Simulation summary

tetragonal Ti3PdO (I4/mcm); r²SCAN; width of hyperbolic range: 0.00 eV; mean interband ε2 from 800 to 2500 nm: 39
orthorhombic La2Ni2Ga (Cmmm); r²SCAN; width of hyperbolic range: 0.00 eV; mean interband ε2 from 800 to 2500 nm: 40
tetragonal Sc4Ir5Ga (P4/mmm); r²SCAN; width of hyperbolic range: 0.00 eV; mean interband ε2 from 800 to 2500 nm: 56
orthorhombic HfNbMo (Amm2); r²SCAN; width of hyperbolic range: 0.00 eV; mean interband ε2 from 800 to 2500 nm: 53
monoclinic Mg2RhGe2 (C2/m); r²SCAN; width of hyperbolic range: 0.00 eV; mean interband ε2 from 800 to 2500 nm: 29
tetragonal Ir2ZnSn (I4/mmm); r²SCAN; width of hyperbolic range: 0.00 eV; mean interband ε2 from 800 to 2500 nm: 14
CuTi4N2S (P-6m2); r²SCAN; width of hyperbolic range: 0.00 eV; mean interband ε2 from 800 to 2500 nm: 47
NbMn3B2 (P6/mmm); r²SCAN; width of hyperbolic range: 0.00 eV; mean interband ε2 from 800 to 2500 nm: 38
monoclinic SrMgGa (C2/m); r²SCAN; width of hyperbolic range: 0.00 eV; mean interband ε2 from 800 to 2500 nm: 25
tetragonal YRh4Zn8 (I4/mmm); r²SCAN; width of hyperbolic range: 0.00 eV; mean interband ε2 from 800 to 2500 nm: 36
rhombohedral SrMg2Ag4Zn (R-3m); r²SCAN; width of hyperbolic range: 0.00 eV; mean interband ε2 from 800 to 2500 nm: 32
monoclinic Y2Pd2Ag3 (C2/m); r²SCAN; width of hyperbolic range: 0.00 eV; mean interband ε2 from 800 to 2500 nm: 30
orthorhombic Mg3Ga8 (Immm); r²SCAN; width of hyperbolic range: 0.00 eV; mean interband ε2 from 800 to 2500 nm: 35
rhombohedral LaPdPtIn (R3m); r²SCAN; width of hyperbolic range: 0.00 eV; mean interband ε2 from 800 to 2500 nm: 31
tetragonal La5Ni2Si (I4/mcm); r²SCAN; width of hyperbolic range: 0.00 eV; mean interband ε2 from 800 to 2500 nm: 50
tetragonal Hf2AuSb3 (P-4m2); r²SCAN; width of hyperbolic range: 0.00 eV; mean interband ε2 from 800 to 2500 nm: 26
rhombohedral Pt6AgIn8 (R-3); r²SCAN; width of hyperbolic range: 0.00 eV; mean interband ε2 from 800 to 2500 nm: 21
orthorhombic CaIrInGa (Cmc2_1); r²SCAN; width of hyperbolic range: 0.00 eV; mean interband ε2 from 800 to 2500 nm: 26
tetragonal Ir2PdZn4 (I4/mmm); r²SCAN; width of hyperbolic range: 0.00 eV; mean interband ε2 from 800 to 2500 nm: 33
orthorhombic ZrAu6In (Pmm2); r²SCAN; width of hyperbolic range: 0.00 eV; mean interband ε2 from 800 to 2500 nm: 46
Sc3Pt2Ga (P4/mmm); r²SCAN; width of hyperbolic range: 0.00 eV; mean interband ε2 from 800 to 2500 nm: 36
tetragonal Zn6InGa2 (P4/mmm); r²SCAN; width of hyperbolic range: 0.00 eV; mean interband ε2 from 800 to 2500 nm: 74
orthorhombic ScTi2NiCu2Al3 (Amm2); r²SCAN; width of hyperbolic range: 0.00 eV; mean interband ε2 from 800 to 2500 nm: 39
rhombohedral CaCu3S3 (R-3); r²SCAN; width of hyperbolic range: 0.41 eV; mean interband ε2 from 800 to 2500 nm: 4.3